Simulation summary

At the r²SCAN level, rhombohedral Co<sub>2</sub>NiCu<sub>3</sub>Sn<sub>6</sub> in R-3 (at 4 GPa) shows a ΔV/V<sub>0</sub> of -3.309 %.
At the mBJ level, rhombohedral Mg<sub>2</sub>Cd<sub>3</sub>S<sub>4</sub>Se in R3m shows a computed direct band gap of 2.447 eV.
According to PET-OMat-S (machine-learned potential), monoclinic Ta<sub>5</sub>Ru in C2/m (-3% uniaxial strain along [010]) has a minimum optical phonon frequency ω<sub>min</sub> at the Γ point (imaginary modes negative) of 112.0 cm⁻¹.
According to GGA-PBEsol, rhombohedral Sc<sub>2</sub>InAl<sub>2</sub>N<sub>5</sub> in R3m has a ΔH<sub>f</sub> of -1.23 eV atom⁻¹.